Q: What does HSEsol give for Pd$_{4}$CuIn [No. 156] (lattice parameters set to Ag$_{4}$CuIn values)?
A: The density of states within about 0.2 eV of the Fermi level is 0.510 states/eV per atom, the spin polarisation near the Fermi level is -36.13 % and the largest spin moment on one atom is 0.461 μB.

Q: What does HSE06 give for TiNbPd2 [P4/mmm]?
A: The density of states within about 0.2 eV of the Fermi level is 0.866 states/eV per atom, the mean Fermi velocity is 4.560 10⁵ m/s, the shear modulus (Hill average) is 47.31 GPa, the Young's modulus (Hill average) is 130.9 GPa, the elastic constant C11 is 214.0 GPa and the elastic constant C12 is 196.1 GPa.

Task: estimate the r2SCAN result for InGa$_{3}$Al$_{3}$N$_{7}$ [No. 160].
Answer: volume 11.5 Å³ per atom

Q: What does LDA give for TeSO$_{6}$ [No. 148] (lattice parameters set to TeSeO$_{6}$ values)?
A: The lowest optical phonon at the zone centre (negative if imaginary) is 201.7 cm⁻¹.

Task: estimate the r2SCAN result for Hf$_{4}$NiGa [No. 97].
Answer: volume 18.7 Å³ per atom

Q: What does mBJ give for barium aluminum niobate [No. 123]?
A: The computed smallest direct gap is 1.700 eV.

Q: What does PBEsol give for InRb2KCl6 [#148]?
A: The lowest optical phonon at the zone centre (negative if imaginary) is 40.84 cm⁻¹, the mean electronic relative permittivity is 2.670, the long-wavelength refractive index (mean over directions) is 1.634 and the birefringence (extraordinary less ordinary index) is 0.012.

Q: What does HSE06 give for RbPN$_{2}$ [No. 227]?
A: The density is 4.594 g/cm³, the mean distance to the nearest neighbour is 1.989 Å, the lattice constant a is 7.475 Å and the mean distance from the Rb site to its 20 nearest neighbours is 3.154 Å.

Q: What does PBEsol give for palladium [No. 225] (+1.6% [111] uniaxial strain, lateral dimensions fixed)?
A: The density of states within about 0.2 eV of the Fermi level is 2.232 states/eV per atom, the mean Fermi velocity is 2.928 10⁵ m/s, the Drude plasma energy (mean over directions) is 7.404 eV, the Drude plasma energy (in the basal plane) is 7.510 eV, the Drude plasma energy (along c) is 7.187 eV and the resistivity times mean free path, ρλ (mean over directions) is 4.103 10⁻¹⁶ Ω m².
Experimentally, unstrained Pd (Fm-3m) has a plasma energy of 5.67 eV (from infrared Drude fit, optical), a plasma energy of 6.5 eV (crystalline, Drude fit) and a plasma energy of 5.5 eV.

Task: estimate the PBEsol result for CsY$_{2}$TlTe$_{4}$ [No. 187].
Answer: formation energy -1.21 eV per atom

Task: estimate the PBEsol result for rock salt stannous telluride [No. 225] ([001] axis strained uniaxially by -1.5%).
Answer: lowest optical phonon at the zone centre (negative if imaginary) 30.17 cm⁻¹

Q: What does r2SCAN give for AlB3N4 [P-43m] (remark: without LO-TO splitting)?
A: The highest zone-center phonon frequency is 1045 cm⁻¹.